At the PBEsol on HSE06 geometries level, an As-on-Ga substitution in gallium(III) phosphide (charge -1, spin 1/2, about C3v symmetry, nucleus: As with 3 P at 2.40 to 2.42 Å, part of the defect and with the most spin) (remark: a mean over unlike nuclei or directions) shows a ⁷⁵As nuclear quadrupole coupling constant of -168 MHz and a net spin within the atom's Voronoi cell of 0.263 electrons.
At the optB88-vdW//rev-vdW-DF2 level, the reaction CH3CH(CH3)OH* → CH3C(CH3)OH* + H* on Mo(110) precovered with 2.3 (Cp) per nm² (1.75 nm² cell) (remark: the same calculation in rev-vdW-DF2 missed its lab check on clean surfaces' barriers; any barrier to entering the layer is left out) shows a TS energy vs. gas-phase reactant of 0.10 eV.
At the DLPNO-CCSD(T)/CBS//B3LYP-D4 plus ωB97M-V/SMD solvation level, the cleavage of the Si–N bond of the silicon nitride cluster model SiF₃-NHSiH₃ by H₃PO₄ in aqueous solution (1 extra explicit H2O, 1 M etchant, associative mechanism) (remark: this method missed its lab check; ωB97M-V's Si-N barriers are far below those from measured etch rates) shows a Gibbs energy of activation at 25 °C taken as the largest increase from the reactants or any preceding minimum of 49.7 kJ/mol and a log10 k (Eyring, per bond, k in s⁻¹, 25 °C, 1 M etchant) of 4.1.
According to optB88-vdW//rev-vdW-DF2, Al(CH₃)₃* → Al(CH₃)₂* + CH₃* on Al-terminated Al₃Ta(110) with 3.6 N(CH₃)₂ nm⁻² preadsorbed (1.4 nm² surface supercell) (remark: the same calculation in rev-vdW-DF2 missed its lab check on clean surfaces' barriers; it may split as it lands; the saddle has no imaginary mode on a rigid slab; the layer rearranges into a higher form than its reference, and a lower one may exist; the barrier may be too low, as DFT didn't follow the whole path; the saddle is mainly another motion than the bond's breaking) has an activation energy (E_a) relative to the adsorbed reactant state of 0.88 eV.
According to BEEF-vdW + harmonic transition-state theory on rescaled rev-vdW-DF2 geometries and vibrations, B diffusion toward the bulk at the Ru(101̄0) surface (B areal density 1.4 nm⁻², from the energetically preferred site in the top 2.15 Å to that 2.15–4.3 Å below the surface) (remark: not checked against measurements; a host atom moved far off its site) has a log₁₀ rate constant (s⁻¹) at 200 °C of -13.1, a log₁₀ rate constant (s⁻¹) at 300 °C of -8.6 and a log₁₀ rate constant (s⁻¹) at 400 °C of -5.4.
At the LDA level, 4-layer GaS with AbbA BccB CbbC BaaB stacking (bottom-up stacking notation, uppercase anions) (remark: not checked against measurements) shows a lattice const. (fixed to the 1L value) of 3.532 Å, an electrostatic potential difference (vacuum above minus vacuum below) of -46.1 mV and a vertical electric polarisation P_2D (upwards taken as positive) of -0.408 pC/m.
At the LAK on r2SCAN geometries level, P-substituted In₂O₃ (Ia-3, 3.12% of In atoms replaced, dopant density 9.5×10²⁰ cm⁻³) (charge-neutral periodic doping, site bonded to 6 oxygen atoms, cell fixed to the undoped r2SCAN lattice, dopant site symmetry 2, no spin-orbit interaction) (remark: not checked against measurements) shows an E_v(doped) − E_v(undoped) for the lowest sublevel of the split edge of -0.420 eV, a SW of the lowest VBM sublevel of 13 %, a doping shift ΔE_v of the second-lowest-energy component of the split VB edge of -0.076 eV, a spectral weight w of the second-lowest-lying state split from the VB edge of 44 %, a shift of the third-lowest valence-band-edge sublevel upon doping of -0.013 eV and a spectral weight of the third-lowest split valence-band-edge level of 23 %.
At the harmonic transition-state theory on r2SCAN+rVV10//rev-vdW-DF2 level, the reaction Co(EtCp)2* → Co(cyclo[C(CHCH3)CHCHCHCH])(EtCp)* + H* on Co/Si-terminated CoSi2(110) (remark: the same calculation in rev-vdW-DF2 missed its lab check on barriers) shows a log10 k_fwd (s⁻¹) at 200 °C of 3.9, a log10 k_fwd (s⁻¹) at 300 °C of 5.4, a log10 k_fwd (s⁻¹) at 400 °C of 6.4, a log10 of the backward rate constant in site⁻¹ s⁻¹ at 300 °C and unit coverages of 4.9 and a log10 of the reaction probability per gas-surface collision at 300 °C of -0.1.
According to harmonic transition-state theory on RPBE//rev-vdW-DF2, H–I bond scission in HI* to give H* and I* on Si-terminated tetragonal WSi₂(112) in the presence of 4.8 preadsorbed Cl per nm² (1.24 nm² surface supercell) (remark: any barrier to entering the layer is left out) has a log10(s_r) at 300 °C, with s_r the reactive sticking coefficient without blocking by the layer of -11.0.
At the RPBE//rev-vdW-DF2 level, SiH₃ adsorption on the Ru/Si-terminated CsCl-type RuSi(110) surface bearing 7.2 Cl per nm² (0.97 nm² surface supercell) (remark: the same calculation in rev-vdW-DF2 missed its lab check on clean surfaces) shows a formation energy relative to SiH₄(g) and H₂(g) of -0.09 eV and a ΔΔE_ads vs. clean surface (positive = weaker binding) of 0.73 eV.
According to r2SCAN+rVV10, the reaction Co(C5H5)(CO)* → Co(C5H5)* + CO* (further dissociation; following CoCp(CO)2 → Co(C5H5)(CO)* + CO*; the grafted Co is bonded to three Al of the surface) on unpassivated Al(111) surface (surface cell area 1.10 nm²) (remark: not checked against measurements) has a ΔE_rxn of 0.42 eV and a reaction energy for forming the product at the most favorable site found of 0.17 eV.
At the RPBE on r2SCAN geometries level, Be at an W site in a-W₄N (unweighted average over sites) (remark: not checked against measurements; a learned potential made the glass) shows an E_sub with μ_Be and μ_W set to the bulk elements of 0.11 eV.
At the PBEsol ΔSCF on r2SCAN+rVV10 geometries level, a surface Ti atom (bonded to 4 O, and to N of the adsorbate; 0.9 Å below the adsorbate-free surface's top heavy atom) beside the adsorbed product of the step Hf(NMe2)3* → Hf(NMe2)2* + NMe2* (earlier: Hf(NMe2)4 dissociates at its bond to NMe2) on bare, unpassivated (101) surface of the anatase polymorph of TiO₂ (adsorbate coverage of 0.86 per nm²) (remark: its lab check passed, but had no case like this; its calibration, in a metal, may not carry over; the product may have lower forms; less sure, as electrons probably drifted into a level that the hole pulls down; less sure for a transition metal in a compound) shows a Ti 2p3/2 binding energy (referenced to the vacuum level of the adsorbate-free surface, calibrated to one measured line) of 462.27 eV.
According to HSE06, near-interfacial oxygen vacancy in the Al₂O₃/Si(001) system (bottom Si(001)/a-Al₂O₃ interface #2, 2.3 Å into the a-Al₂O₃, site bonded to 3 Al) (remark: one site in one model) has a net spin magnetic moment in charge state +2 of 0.00 μB and a d(Al–Al), shortest across the vacancy in the +2 charge state of 3.35 Å.
According to r2SCAN, a F-on-O substitution in wurtzite beryllia [P6₃mc, hexagonal] (M_tot = 0 μ_B at q = -1, M_tot = 1 μ_B at q = -2) (remark: one charge is never the lowest (negative U); one charge would lose its carrier to a band; from an extrapolated curve; such values missed their lab check) has a Franck–Condon relaxation energy in charge state -2 after a vertical transition from charge state -1 of 1.57 eV and an electron–phonon coupling strength (Huang–Rhys factor) in charge state -2, from the geometry of charge state -1 of 22.
According to HSE06 on r2SCAN geometries, Cd substituting for Zn at an undissociated basal screw dislocation in zinc(II) oxide [P6₃mc, hexagonal] (Burgers vector 1/3⟨11-20⟩, line along ⟨11-20⟩, core structure: shuffle set, in the middle of a six-membered ring, one defect per 12.9 Å of line) (remark: not checked against measurements) has a thermodynamically stable defect charge state at the core, midgap Fermi level of 0.00 e and a most stable charge state in the bulk with the Fermi level at mid-gap of 0.00 e.
At the RPBE//rev-vdW-DF2 level, Cl* on O-precovered, Co/Si-terminated CoSi(100) (10.2 O/nm²) (1.17 nm² surface supercell) (remark: the same calculation in rev-vdW-DF2 missed its lab check on clean surfaces; the surface itself rearranges; the layer rearranges into a lower form than its reference; may include a further rebuilding of the surface) shows an adsorption energy ΔE_ads (exothermic negative) of -2.87 eV and a ΔΔE_ads vs. clean surface (positive = weaker binding) of 0.14 eV.
According to HSE06, the O vacancy in zirconium orthosilicate [I4₁/amd, tetragonal] (M_tot = 1 μ_B at q = +1, M_tot = 0 μ_B at q = 0) (remark: one charge is never the lowest (negative U)) has a charge-state transition level (+/0) referenced to the VBM of 3.04 eV and a charge-state transition level (+/0) under the CBM of 3.42 eV.
At the PBEsol ΔSCF on r2SCAN geometries level, Al on B's site next to O on N's site in h-BN [P63/mmc] (at the measured lattice, charge +1, atom: O with 2 B at 1.45 Å and 1 Al at 1.79 Å, part of the defect) (remark: such values missed their lab check) shows an O 1s core-level binding energy shift relative to substitutional O on the N site in charge state +1 of -1.03 eV.
According to PBEsol on HSE06 geometries, the Sn–F complex (Sn_Ga–Fᵢ) in gallium(III) nitride (charge +1, spin 1/2, about C1 symmetry, nucleus: N with 4 Ga at 1.93 to 1.96 Å, 2.74 Å from the atom with the most spin) has an isotropic hyperfine parameter A_iso of ¹⁴N of 12.6 MHz, a ¹⁴N dipolar HFCC A_dip (A∥ = A_iso + 2A_dip) of 5.29 MHz, a quadrupolar coupling constant C_Q for nitrogen-14 of 0.18 MHz and a net spin within the atom's Voronoi cell of 0.102 electrons.
At the r2SCAN level, the Mg–P complex (Mg_Si–P_C) in 4H-silicon carbide [P6₃mc, hexagonal] (4H, q = -1, point group C3v) shows a mean separation of the defect's magnesium atom from 3 neighbouring carbon atoms of 2.038 Å and a total spin magnetic moment of 0 μB.
According to r2SCAN, the C–La complex (C_O–La_Zr) in monoclinic zirconium oxide [P2₁/c, monoclinic] (charge +3, at a 3-fold site of O, C1 symmetry, local vibrational mode: the 3rd highest of 3) (remark: the structure may be metastable in r2SCAN) has a fraction of the mode's kinetic energy on an O atom 1.31 Å from the defect's C (larger fraction of 2 such atoms) of 0.42, a fractional contribution to the mode's kinetic energy from the smaller contributor of 2 oxygen atoms 1.31 Å from the defect's carbon of 0.41 and a kinetic energy distribution (KED) fraction for the C atom in the defect of 0.14.
At the G0W0@ωB97X-D3(BJ)//ωB97X-D3(BJ) level, gaseous MoCpMe(CO)3 (name: tricarbonyl(cyclopentadienyl)(methyl)molybdenum) (remark: not checked against measurements) shows a binding energy of occupied level 7 counted down from the HOMO, degenerate levels counted once of 14.2 eV, a binding energy of occupied level 8 counted down from the HOMO, degenerate levels counted once of 14.4 eV, a binding energy of occupied level 9 counted down from the HOMO, degenerate levels counted once of 14.7 eV, a binding energy of occupied level 10 counted down from the HOMO, degenerate levels counted once of 15.1 eV, a binding energy of occupied level 11 counted down from the HOMO, degenerate levels counted once of 15.3 eV and a binding energy of occupied level 12 counted down from the HOMO, degenerate levels counted once of 15.7 eV.
According to r2SCAN, the Ti–N complex (Ti_Hf–Nᵢ) in monoclinic hafnium dioxide [P2₁/c, monoclinic] (charge +2, C1 symmetry, atom: the defect's N, with 2 O, 3 Hf and 1 Ti as neighbours) has a largest eigenvalue of the on-site force-constant matrix (all other atoms held fixed) of 41.8 eV/Å², an on-site force constant along the intermediate principal axis (all other atoms fixed) of 30.0 eV/Å² and a minimum principal value of the onsite force-constant tensor Φ_ii (all other atoms clamped) of 4.59 eV/Å².